When an ordered substitutional alloy with Sn occupying 1/8 of the Ge sites in Ge (Fd-3m, cubic) (electrically neutral P-43m cell of Ge7Sn, tensile test along [111], fully relaxed apart from the imposed strain) is calculated with r2SCAN, the true tensile stress σ at ε = 1% is 1.35 GPa, the true tensile stress σ at ε = 2.5% is 3.19 GPa, the true tensile stress σ at ε = 5% is 5.99 GPa, the true tensile stress σ at ε = 7.5% is 8.41 GPa, the true tensile stress σ at ε = 10% is 10.3 GPa and the true tensile stress σ at ε = 12.5% is 11.9 GPa.